According to r2SCAN with semicore states, an O atom (bonded to 3 In at 2.05 to 2.13 Å) in low-density amorphous InGaZnO4 (5.53 g/cm³) (defect-free, melt-quenched sample 3) (remark: such values missed their lab check; a learned potential made the glass) has a ¹⁷O C_Q of 3.14 MHz.